Simulation summary

Compound & Method & Result \\
\hline
adsorbed CO2 on the Ru/Si-terminated (110) surface of CsCl-type RuSi & rev-vdW-DF2 & d(O–C) in the adsorbate 1.17 Å \\
Cu(111) with adsorbed CF2O & rev-vdW-DF2 & d(O–C) in the adsorbate 1.18 Å; d(C–F) in the adsorbate 1.33 Å \\